Calculated properties

PBEsol+DMFT predicts that an aluminum substitutional on germanium (AlGe) in D03 Fe3Ge (substitution level 1/8) has a long-time d-shell moment in the paramagnet (maximum over sites) of 2.387 Bohr magnetons and a largest instantaneous d-electron local moment of 2.635 Bohr magnetons.